DFT results

A surface Si atom (bonded to 3 N, and to Mo of the adsorbate; 0.1 Å below the adsorbate-free surface's top heavy atom) beside intact adsorbed Mo(CO)6 on clean β-Si₃N₄(0001) surface (adsorption density 0.67 nm⁻²) was studied in r2SCAN+rVV10 (remark: the surface is metastable, as it has a lower form; at best metastable, as a reacted form is lower), where its smallest bonded Si–N distance equals 1.76 Å, its longest Si–N bond equals 1.79 Å and its d(Si–Mo_ads) equals 2.56 Å.

A Si atom (in C4H12N2Si; bonded to 2 N, and to 2 O of the surface) of reacted SiH(NMe2)3 (split into C4H12N2Si (on Ga and O), H (on Ga) and C2H6N (on Ga)) on bare β-Ga2O3(010) (coverage 0.73 per nm²) was studied in r2SCAN+rVV10 (remark: the surface is metastable, as it has a lower form; other products may be lower), where its smallest bonded Si–N distance equals 1.69 Å, its longest Si–N bond equals 1.81 Å, its shortest Si–O_surf bond distance equals 1.63 Å, its maximum bond length r_max(Si–O_surf) equals 1.64 Å and its height above the topmost non-hydrogen atom of the adsorbate-free surface equals 1.1 Å.